DFT results

TiNbRuAl₂(110) surface in I4mm, no. 107, slab thickness = 4.3 Å by LDA (remark: doubtful: it includes the strain energy of another functional's geometry) => surface energy 2.06 J/m²